Within r²SCAN with HSE06 band edges, ScIr on AlN(10-10) (remark: this method failed its lab check) is found to have an n-SBH of 2.13 eV and a p-SBH of 3.47 eV.

Pnma CaZrO3(010) on Fm-3m CoSi2(110) was studied in r²SCAN+rVV10 (remark: it rests on a soft mode; this method missed its lab check), where its out-of-plane static εr of the film equals 47.3.